PtLuP [#187], (11-20) slab, 10.1 Å film
functional: r2SCAN+SOC
DOS within ~0.2 eV of E<sub>F</sub>: 0.306 states/eV per atom

Ag2Al2STe3 [P1]
functional: DFT (PBEsol)
directionally averaged hole effective mass (harmonic mean): 0.267 m_e

CuAsO<sub>4</sub> [#15]
functional: MACE-MPA-0 (machine-learned potential)
E<sub>form</sub>: -0.99 eV per atom

TlAlPo2 [I4/mcm], (101) surface, 8.1 Å film
functional: DFT-LDA
ionization potential (IP): 4.73 eV

beta-silicon nitride [#176], Pb replacing Si, 8.33% Pb
functional: HSE06 hybrid DFT
calculated widest band gap in the vicinity of the Fermi level: 4.113 eV
calculated energy of the lowest unoccupied state relative to the highest occupied state: 4.113 eV
experiment: undoped Si3N4 (amorphous): band gap 5.0 eV (stoichiometric)

Ag<sub>4</sub>TeSe<sub>2</sub>S<sub>3</sub> [#12]
functional: r2SCAN meta-GGA
E<sub>form</sub>: -0.05 eV per atom

Rh2Co4Pt [R3m], (11-20) surface, 3.9 Å film
functional: PET-OMat-S (machine-learned potential)
surface energy: 2.25 J/m^2

Mo<sub>3</sub>TaSe<sub>7</sub>Te [#1], Sb replacing Se (site 1 of 7), 1 in 14
functional: PET-MAD-S 1.6 (machine-learned potential)
remark: doubtful: it includes the strain energy of another functional's geometry
ΔE<sub>sub</sub>: 1.66 eV

Zn<sub>2</sub>Ca<sub>2</sub>Sr [#127]
functional: DFT (PBEsol)
DOS within ~0.4 eV of E<sub>F</sub>: 0.808 states/eV per atom

CrMoWC<sub>3</sub> [#156], neutral Mo-site vacancy, 24-atom cell
functional: BEEF-vdW
remark: doubtful: the average over energy may be far from the value at the Fermi level itself, and can even change the other way
DOS within ~0.4 eV of E<sub>F</sub>: 0.332 states/eV per atom

Zn<sub>3</sub>Mg<sub>2</sub>Te<sub>5</sub> [#119], (100) slab, 8.8 Å film
functional: HSE06 hybrid DFT
EA: 3.17 eV

Pt8Ag3PdGe4 [Cm]
functional: HSE06 hybrid DFT
DOS within ~0.4 eV of E<sub>F</sub>: 0.269 states/eV per atom
ΔE<sub>mix</sub> vs. C2/m Pt<sub>2</sub>PdGe and C2/m Pt<sub>2</sub>AgGe: 2.590 meV atom⁻¹

AgAuCuSn [P21/m], (010) surface, 9.0 Å film
functional: r2SCAN+SOC
remark: doubtful: it includes the strain energy of another functional's geometry
surface energy: 0.86 J/m^2

Sn6Ge9Si [Cm], neutral Ge interstitial, 32-atom cell, from the pure elements
functional: DFT (PBEsol)
remark: doubtful: it relaxed to a cell whose proportions differ from the given one's by over 8%
E<sub>f</sub>: 1.74 eV

Mo<sub>2</sub>Ti<sub>2</sub>S<sub>7</sub>Te [#156], neutral Mo antisite on the Ti site (6-fold site), 36-atom cell
functional: v2-sregTM
DOS within ~0.4 eV of E<sub>F</sub>: 0.369 states/eV per atom
spin polarization ratio near the Fermi energy: 16.70 %
largest local spin magnetic moment μ<sub>spin</sub>: 0.469 μ_B

Al<sub>3</sub>Cu<sub>2</sub>Ag<sub>3</sub> [#156]
functional: EAM (force field)
C<sub>44</sub>: 25.12 GPa
Poisson's ratio ν<sub>H</sub> in the Hill approximation: 0.365
v<sub>L</sub> (polycrystal): 4.554 km/s
v<sub>t</sub> (polycrystal): 2.098 km/s
Debye temperature (elastic): 280.6 K

La$_{2}$ZnCrO$_{6}$ [R-3, no. 148]
functional: r2SCAN meta-GGA
E<sub>form</sub>: -2.88 eV per atom

Ga<sub>2</sub>In<sub>2</sub>P<sub>3</sub>As [#8]
functional: HSE06 hybrid DFT
calculated energy band gap: 1.25 eV

C15 Co<sub>2</sub>Nb [#227], Ti replacing Co, 1 in 16
functional: MACE-MPA-0 (machine-learned potential)
ΔE<sub>sub</sub>: -0.31 eV

Al<sub>3</sub>Ru<sub>6</sub>NbTi<sub>2</sub> [#12]
functional: HSE12
DOS within ~0.4 eV of E<sub>F</sub>: 0.502 states/eV per atom

IrYGe [#62], neutral Ir-site vacancy, 24-atom cell
functional: r2SCAN meta-GGA
DOS within ~0.4 eV of E<sub>F</sub>: 0.437 states/eV per atom

WLa<sub>2</sub>O<sub>6</sub> [#14], Cl replacing O (site 2 of 3), 4.17% Cl
functional: HSE06 hybrid DFT
lattice parameter a: 5.650 Å
lattice constant b: 6.236 Å
c: 9.449 Å
average distance from the dopant site to its nearest neighbor: 2.791 Å
ΔV/V (per-atom volumes): 1.701 %

HfSc<sub>3</sub>Mg<sub>2</sub> [#123]
functional: r2SCAN+SOC
DOS within ~0.4 eV of E<sub>F</sub>: 0.993 states/eV per atom

Y<sub>4</sub>Mg<sub>5</sub>Ca [#123], (110) slab, 10.7 Å film
functional: r2SCAN meta-GGA
surface energy: 0.95 J/m^2

Pd5Au7, (100) film, about 13 Å thick ({10-12} on the underlying hexagonal axes), with Cd for the outermost Au
functional: HISS
calculated energy band gap: 0.00 eV

Ni<sub>3</sub>Pt<sub>3</sub>Fe<sub>2</sub> [#22], neutral Ni antisite on the Pt site (next to 4 Fe, 4 Ni and 4 Pt), 32-atom cell
functional: r2SCAN meta-GGA
avg. 1NN radial relaxation around the defect (+ outward, − inward): -0.042 Å
maximum change in position of a host atom: 0.053 Å

Al<sub>5</sub>Ga<sub>2</sub>InAs<sub>8</sub> [#8], neutral Al-site vacancy (site 2 of 5), 32-atom cell
functional: r2SCAN meta-GGA
avg. 1NN radial relaxation around the defect (+ outward, − inward): -0.037 Å
maximum change in position of a host atom: 0.101 Å

Ga<sub>4</sub>ZnNi<sub>3</sub>Y<sub>2</sub> [#115], neutral Ni antisite on the Y site, 30-atom cell
functional: HISS
DOS within ~0.4 eV of E<sub>F</sub>: 0.436 states/eV per atom

SnTe3 [P4/nmm], (101) surface, 8.3 Å film
functional: DFT-LDA
vacuum work function: 4.77 eV

La2CuPd5Ni4 [Cmmm]
functional: DFT (PBEsol)
remark: doubtful: the cell and its end members may not have kept one structure
ΔE<sub>mix</sub> vs. P6/mmm LaPd<sub>3</sub>Ni<sub>2</sub> and P6/mmm LaCu<sub>3</sub>Ni<sub>2</sub>: -10.98 meV atom⁻¹

Ni<sub>2</sub>B<sub>2</sub>ClF<sub>9</sub> [#1], far pair
functional: mBEEF
remark: not the ground state
calculated energy of the lowest unoccupied state relative to the highest occupied state: 2.190 eV

2H-barium nickelate, Ge replacing O, 1 in 18
functional: r2SCAN meta-GGA
net spin magnetisation per cell: 2 μ_B
largest local spin magnetic moment μ<sub>spin</sub>: 0.791 μ_B